First-principles data

* ordered Mg0.25Cd0.25Zn0.5Te (Amm2): r2SCAN lowest optical-branch frequency at the BZ center (negative for an imaginary mode) 36.05 cm-1, mean clamped-ion dielectric constant 6.967, zero-frequency electronic refractive index (directional average) 2.639
* intermetallic Sc2NiZn3 (R-3m): PET-OMat-S (machine-learned potential) formation energy per atom -0.39 eV atom⁻¹
* ordered MgAl0.5In1.5Se4 (R-3m): r2SCAN calculated band-gap energy 1.42 eV
* Fe4Ni5 (I4/mmm): r2SCAN (remark: without LO-TO splitting) top zone-centre optical mode 295 cm-1
* Sc2InN3 (scandium indium nitride) (P2/m): r2SCAN B_0 203 GPa
* HfSnO4 (hafnium tin oxide) (P21/c): HSE06+BSE refractive index n at 589 nm with electron-hole interaction 2.059
* Mo2Nb3N5 (molybdenum niobium nitride) (P-6m2): PBEsol formation energy per atom -0.98 eV atom⁻¹
* LaH2I (P-3m1), [11-20], [0001] shear strain component = +1.8%: rVV10 (remark: without LO-TO splitting) top zone-centre optical mode 1021 cm-1
* Na2Li2SnO4 (sodium lithium tin oxide) (C2/m), ε_[100] = +3%, uniaxial: r2SCAN+D3(BJ) mean clamped-ion dielectric constant 2.938, zero-frequency electronic refractive index (directional average) 1.714
* ZnSiN2 (I-42d): TPSS m_e* 0.31 m_e
* ScB4N5 (I-4m2): SCAN D(E) averaged from about 0.2 eV below to about 0.2 eV above E_F 0.082 states/eV per atom
* Ga2AlP2As (P-3m1): r2SCAN average volume per atom 17.3 Å³ per atom
* Hg2Sn2Bi3As (mercury tin bismuth arsenide) (C2): PET-OMAD-S (machine-learned potential) G_VRH 9.54 GPa, Young's modulus (Voigt–Reuss–Hill average) 25.51 GPa, largest normal-mode wavenumber at the simulation cell's Brillouin-zone center 201.1 cm-1, ν (Hill average) 0.337, polycrystalline longitudinal sound velocity 2.146 km s⁻¹, polycrystalline transverse sound velocity 1.065 km s⁻¹
* ordered KNa0.25Li0.75S0.5Se0.5 (Fmm2): PBEsol G_VRH 15.59 GPa, Young's modulus (Voigt–Reuss–Hill average) 39.13 GPa, largest normal-mode wavenumber at the simulation cell's Brillouin-zone center 371.9 cm-1, ΔE_mix vs. P4mm K2Li2SSe and P4mm K2Na2SSe 14.19 meV/atom, ν (Hill average) 0.255, polycrystalline longitudinal sound velocity 4.370 km s⁻¹
* K2BaMo2O8 (potassium barium molybdenum oxide) (R-3m), ε_[1-100] = -1%, uniaxial: HSE06 calculated band-gap energy 5.97 eV
* SrRhGe3 (strontium rhodium germanide) (I4mm), external pressure of 5 GPa: HSE06 (remark: without LO-TO splitting) top zone-centre optical mode 264 cm-1